Computed values

r2SCAN with HSE06 band edges run on wurtz-stannite Li2CdSiS4, silver-for-cadmium substitution (remark: further charges may be stable) finished: FWHM at 300 K of the luminescence from electron capture by a centre of charge 0 = 0.39 eV
r2SCAN+rVV10 run on AgInAl4Se8(100) (C2, no. 5), outermost layer Se, subsurface AlSe and AgInAl2Se4 finished: outward displacement of the outermost Se atoms relative to the slab centre = -0.01 Å
r²SCAN run on Fe3N(001) (C2221, no. 20), outermost layer half a layer of N, subsurface 3 Fe finished: surface energy = 1.91 J m⁻²
HSE06 run on MgCd3Se4(210) (P-43m, no. 215), outermost layer Cd (out of MgCd), subsurface half a layer of Se, half a layer of Cd and 2 Se, from the bulk band edges finished: ionization potential (IP) = 6.16 eV